Crystal; Space group; Case; Theory; Remark; Result; measured
CuAl₂; I4/mcm, no. 140; vacancy-assisted Ge migration, on the Al sublattice, in a pair with one Al vacancy; r²SCAN; "not checked against measurements; activation energies built on it missed their lab check"; "activation energy for migration in the [001] direction 0.71 eV; upper bound on Em for in-plane migration in (110) 0.82 eV; Em (3D), upper bound 1.06 eV; maximum saddle-point energy of the dopant-moving jumps, with the lowest dopant–vacancy pair as zero 0.71 eV"; -
[Ca(NH₃)(OH)(H₂O)₅]⁺(aq); -; capped trigonal prismatic, singlet; ωB97M-V/SMD//B3LYP-D4 with 12 explicit outer waters; -; total IAO charge of the explicit outer hydration shell 0.10 e; -
cation–anion co-doped tetragonal Hf₀.₅Zr₀.₅O₂ (P42/nmc) with Ta on 3.12% of cation sites and N on 1.56% of anion sites; -; zero pressure, one Zr₁₆Hf₁₅TaO₆₃N SQS; r²SCAN; "the same calculation in r2SCAN+rVV10 missed its lab check; functionals disagree widely"; "mean static relative permittivity at constant strain 77.6; minimum principal static dielectric constant (clamped, constant strain) 18.2; intermediate principal component of the static permittivity tensor (clamped) 101.9; largest principal static relative permittivity ε^S 112.7"; -
a free-standing (001) film of 6 cation layers cut from polar orthorhombic (Pca21) HfO2; -; polar axis c, 1×2 cell, with 1 × (OH⁻ added on the positive face and H⁺ added on the negative face) per 52 Å² cell; r²SCAN+rVV10; not checked against measurements; "average bond distance in metal layer 1 counting from the positively polarised surface 2.067 Å; average bond distance in metal layer 2 counting from the positively polarised surface 2.126 Å; average bond distance in metal layer 3 counting from the positively polarised surface 2.117 Å; average bond distance in metal layer 4 counting from the positively polarised surface 2.120 Å; average bond distance in metal layer 5 counting from the positively polarised surface 2.130 Å; average bond distance in metal layer 6 counting from the positively polarised surface 2.057 Å"; -
the second intermediate in the aqueous oxidation of the Ga-P bond of Ga(OH)2(H2O)-PH2 (a cluster model of GaP) by Cl2; -; "3 further explicit waters, etchant at 1 mol/L, multistep oxidation; at this point: with the bond whole and no new group other than water on the metal after the oxidant has split"; ωB97M-V/SMD//B3LYP-D4; -; "Ga–P(leaving group) Wiberg bond index 0.62; IAO charge on the central Ga atom 1.21 e; IAO partial charge of the leaving phosphorus atom 0.52 e"; -
CCN* dissociation to C2* + N* at the (111) surface of iridium; -; -; RPBE//rev-vdW-DF2; -; intrinsic activation energy of the surface step, from the adsorbed reactant 2.82 eV; -
lone Mg atom on a substrate-free pristine 1T-TiS₂ single layer; -; relaxed adsorption geometry; r²SCAN+rVV10; -; "Bader charge on the Mg atom 1.68 e; shortest Mg–S interatomic distance 2.33 Å"; -
otherwise H-terminated 4H-SiC(000-1) with bilayer steps; -; "reaction SiF4(g) → SiF3* + F* (dissociative adsorption; SiF3 goes to the C atom and F to the Si atom) at an atom of a step's edge and a top atom bonded to it (bare Si and bare C), 2.62 nm² supercell"; HSE06-D3(BJ)//r²SCAN+rVV10; not checked against measurements; product energy referenced to the separated reactants -3.61 eV; -
TiRh₃; Pm-3m, no. 221; -; r²SCAN + Boltzmann transport with electron-phonon scattering; this method missed its lab check; "ρph(295 K) 11.9 micro-ohm cm; carrier mean free path of the electrons at 295 K, as the ρλ product over the electron-phonon resistivity 5.95 nm"; -
CH₃NCH* dissociation to CH₂NCH* + H* over the Ru/Si-terminated CsCl-type RuSi(110) slab; -; -; harmonic transition-state theory on RPBE//rev-vdW-DF2; -; "log10 kf(200 °C) in s⁻¹ -4.8; log10 kf(300 °C) in s⁻¹ -1.9; log10 kf(400 °C) in s⁻¹ 0.1; log10 of the backward rate constant in site⁻¹ s⁻¹ at 300 °C and unit coverages 5.1"; -
ZnInGaO₄; R3m, no. 160; Ga-site Sn (SnGa); HSE; "a further charge may be stable; this method missed its lab check"; "highest stable charge q 1 e; lowest thermodynamically stable charge state 0.00 e"; -
first transition state in the aqueous oxidation of the Ge-Si bond of GeH(SiH3)2-SiH3 (a cluster model of SiGe) by HO2⁻; -; "3 further explicit waters, etchant at 1 mol/L, multistep oxidation; at this point: Si-O forms"; B3LYP-D4/C-PCM; -; "Ge–Si(leaving group) distance 2.384 Å; imag. freq. (abs. value) 46 cm-1"; -
bond-cleaving attack of Cl⁻ in water on the Ti–N bond of Ti(OH)₃-NHTi(OH)₃ (a model cluster for an oxidized Ti nitride surface); -; 3 extra explicit H2O, [etchant] = 1 M, incoming ligand coordinates to the metal first; r²SCAN-D4/SMD//B3LYP-D4; "this method missed its lab check; the change with temperature is unreliable; a lower path may exist; the metal has fewer neighbors than in many solids, so may react far more easily than its film; the metal may hold too few waters; ωB97M-V's barriers on metals are below measured ones; forms with a further bridge, which can be much lower, were left out"; log10 of the per-bond transition state theory rate in s⁻¹ at 80 °C in 1 M etchant -0.8; -
reaction W((CH3)3CN)2* → W(CH3C(CH2)(CH3)N)((CH3)3CN)* + H* on Si-terminated tetragonal WSi2(112); -; -; rev-vdW-DF2; -; "stretched C-H bond length in the TS geometry (bond breaking) 1.50 Å; magnitude of the TS imaginary frequency with the slab atoms held fixed 1331 cm-1; total net Bader charge of the adsorbed species in the TS geometry -0.89 e; zero-point vibrational energy correction to the forward reaction barrier -0.18 eV"; -
(010) facet of YF₃; -; reaction Y* + 3 F* + Hacac(g) → Y vacancy + YF2(acac)(g) + HF(g) at a top Y atom (originally bonded to 8 F), 1.66 nm² supercell; HSE06-D3(BJ)//r²SCAN+rVV10; r2SCAN+rVV10 missed its lab check on which materials etch; total reaction energy per atom removed 5.11 eV; -
Ta(HCl)(NH2)Cl2 adsorbed on N-terminated ε-TaN(10-11); -; -; r²SCAN+rVV10//rev-vdW-DF2; "the same calculation in rev-vdW-DF2 missed its lab check; some starts fell apart, so it may be short-lived"; E_form using solid Ta and HCl, NH₃ and H₂ gases as references -5.88 eV; -
α-cristobalite SiO2(101) with 4.9 single silanols per nm²; -; "band of the bend of OH bonded to Si (the higher in wavenumber of 2 such; one mode per cell) at the reacting site after the step O-H* + SiPh(OMe)3 → O-SiPh(OMe)2* + MeOH, 1.6 nm² cell"; r²SCAN+rVV10; "such values missed their lab check in r2SCAN+rVV10; the product may have lower forms"; "harmonic frequency 1042 cm-1; harmonic wavenumber after deuteration (H → D) 781 cm-1"; -
CCH₂CH₂CH(O)CHC* dissociation to CCH₂CHCH(O)CHC* + H* at the (0001) surface of ruthenium; -; -; harmonic transition-state theory on rev-vdW-DF2; this method missed its lab check on barriers; "log10 kf(200 °C) in s⁻¹ 3.7; log10 kf(300 °C) in s⁻¹ 5.4; log10 kf(400 °C) in s⁻¹ 6.7; log10 of the backward rate constant in site⁻¹ s⁻¹ at 300 °C and unit coverages 7.2"; -
nitrided SiO₂ film on the Si(110) substrate; -; "Si atom (bonded to 4 O at 1.60 to 1.63 Å; 2.4 Å into the amorphous SiO2 from the interface) in a stack"; PBEsol ΔSCF on HSE06 geometries; "atoms' shifts narrowly missed their lab check; one small model of the interface; the frozen core made Si's shifts 12% too large in test molecules; includes this model's interface dipole"; "EB − ⟨EB⟩ for Si 2p (average taken inside the Si layer) 3.21 eV; initial-state component of the Si 2p chemical shift from the mean peak position inside the silicon 1.24 eV; Si 2p final-state shift vs. the mean BE inside the Si layer 1.97 eV"; -
a-In-Ga-O (cation ratio In:Ga = 1:2); -; "In atom (bonded to 5 O; 3.52 Å from the defect) at an O vacancy holding one H (charge -1; as H on metal; the missing O was bonded to 4 In; nearest metals In at 2.0 Å, In at 2.1 Å, In at 2.2 Å, In at 2.8 Å and Ga at 3.3 Å)"; r²SCAN; "such values missed their lab check, which had only other elements; a learned potential made the glass; metals trap two of the electrons, and in HSE06 such forms are almost never as stable as charge +1"; "¹¹⁵In C_Q 73 MHz; quadrupolar asymmetry 0.78"; -
clean (100) surface of silicon with p(2×2) ordering of buckled dimers; -; intact adsorbed MeSH, θ = 0.85 nm⁻²; r²SCAN on r²SCAN+rVV10 geometries; at best metastable, as a reacted form is lower; E_vac(with adsorbate) − E_vac(without adsorbate) -0.68 eV; -
the reaction CHNH2* → CHNH* + H* on Al-terminated Al3Ta(110); -; -; harmonic transition-state theory on optB88-vdW//rev-vdW-DF2; the same calculation in rev-vdW-DF2 missed its lab check on barriers; "log10 kf(200 °C) in s⁻¹ 0.5; log10 kf(300 °C) in s⁻¹ 2.7; log10 kf(400 °C) in s⁻¹ 4.3; log10 of the backward rate constant in site⁻¹ s⁻¹ at 300 °C and unit coverages 1.8"; -
near-interface Si dangling bond (back bonds: 2 Si, 1 O) in HfO₂ on Si(001); -; depth 0.6 Å in the Si, lower (001) face against HfO₂, interface 2; TASK; "one site in one model; the same calculation in HSE06 failed its lab check"; 0/-1 trap level above the silicon valence band edge 0.87 eV; -
CoSi; P213; (100) surface, outer planes as cut: Co/Si/CoSi/Co at depths of 0.0/0.1/0.9/2.2 Å; RPBE//rev-vdW-DF2; not checked against measurements; WF 4.5 eV; CoSi (P213): work function 4.87 eV (polycrystal)
zincblende Si₀.₅Ge₀.₅; -; Si-site Cu (CuSi), an ordered alloy, charge 0, spin 1/2, about Cs symmetry, nucleus: Cu with 4 Ge at 2.33 to 2.39 Å, part of the defect, 2.39 Å from the atom with the most spin; DD-PBE0 on HSE06 geometries; "transition-metal guests' couplings missed their lab check; not the lowest state that a search found; not HSE06's ground state; probably depends on the cell's size; a mean over unlike nuclei or directions; sensitive to the k-mesh; much of the isotropic part may be the PAW potential's error; rough, as it's sensitive to the k-mesh; the orbital term is left out, and may be large"; copper-63 isotropic hyperfine parameter -32.9 MHz; -
a-In-Zn-O (cation ratio In:Zn = 2:1); -; "In atom (bonded to 5 O; 3.56 Å from the defect) at an O vacancy holding one H (charge +1; as H on metal; the missing O was bonded to 4 In; nearest metals In at 2.1 Å, In at 2.2 Å, In at 2.6 Å, In at 3.0 Å and In at 3.5 Å)"; HSE06 on r²SCAN geometries; "such values missed their lab check, which had only other elements; a learned potential made the glass"; ¹¹⁵In C_Q 352 MHz; -
O vacancy filled by one H in amorphous In-Ga-Zn oxide, In:Ga:Zn atomic ratio 1:4:1; -; -; HSE06 (relaxed in HSE06); "a learned potential made the glass; not checked against measurements; the RPA puts such levels lower in energy; some of its traps are shallow in r2SCAN, and may ionise in a larger cell"; "spread (1σ) of the +1/-1 defect transition level over sites 0.24 eV; site-to-site standard deviation of the +1/-1 thermodynamic transition level, allowing any energy-lowering hop in each charge state 0.24 eV"; -
2H-MoS2; P63/mmc; K on Mo's site; r²SCAN+rVV10 with HSE06 band edges; a further charge may be stable; highest stable charge q 0.00 e; -
amorphous mixed oxide of indium, gallium and zinc in the atomic proportions 2:1:3; -; "O atom (bonded to 1 In, 1 Ga and 2 Zn; 2.84 Å from the defect) at an O vacancy holding one H (charge +1; as H on metal; the missing O was bonded to 1 In, 2 Ga and 1 Zn; nearest metals Ga at 1.8 Å, Zn at 2.0 Å, Ga at 2.3 Å, In at 2.6 Å and In at 3.3 Å)"; r²SCAN; "not checked against measurements; a learned potential made the glass; without the cell's charged background, about 0.2 eV higher per unit of positive charge; with the core hole its sign may differ"; "O 1s binding energy shift in the initial-state approximation, relative to the O mean in the pristine film 0.52 eV; defect-induced initial-state shift in the O 1s binding energy of the same atom -0.11 eV"; -
AlHI(ads) → AlI(ads) + H(ads) on Al-terminated γ-TiAl(110); -; -; harmonic transition-state theory on rev-vdW-DF2; "this method missed its lab check on barriers; no saddle, as the path falls straight to the products"; "log10 kf(200 °C) in s⁻¹ 12.1; log10 kf(300 °C) in s⁻¹ 12.2; log10 kf(400 °C) in s⁻¹ 12.3; log10 of the backward rate constant in site⁻¹ s⁻¹ at 300 °C and unit coverages 7.5"; -
hydroxylated wurtzite ZnO(0001) (5.6 bridging OH/nm²); -; band of the O-H stretch of OH bonded to three Zn (2 modes per cell) at the reacting site before the step O-H* + SiMe3(NMe2) → O-SiMe3* + HNMe2, 1.1 nm² surface cell; rev-vdW-DF2; the slab has an unscreened polarization field; average length of the stretching bonds 0.972 Å; -
β-Si3N4; P63/m; Sc on Si's site, charge -1, no free-carrier scattering, 1e20 defects/cm³, averaged over directions; PBEsol (partly with r²SCAN force constants) + T-matrix and Boltzmann transport; "the same calculation in r2SCAN missed its lab check on dopants that give free carriers; the defect's scattering is probably a little low; this method makes the pure crystal's conductivity far too high"; κL (300 K, defect IFC perturbation only) 75.0 W/mK; -